DFT results

r²SCAN with semicore states run on amorphous In-Ga oxide (In:Ga = 2:1), O atom (bonded to 3 In at 2.03 to 2.12 Å), defect-free, quenched sample 1 (remark: such values missed their lab check; a learned potential made the glass) finished: oxygen-17 quadrupolar coupling C_Q = 5.07 MHz
r²SCAN-D4/SMD//B3LYP-D4 run on HCl attack on an InCl2(H2O)-PH2 cluster representing InP with In–P bond rupture in aqueous medium, 3 further explicit waters, etchant at 1 mol/L, its parts already together, a path on which the metal first binds the new group (remark: this method missed its lab check; the change with temperature is unreliable; the metal has fewer neighbors than in many solids, so may react far more easily than its film; the metal may hold too few waters; ωB97M-V's barriers on metals are below measured ones) finished: log10 of the pseudo-first-order Eyring rate constant per bond in s⁻¹ at 80 °C and 1 mol/L preassociated etchant = 6.8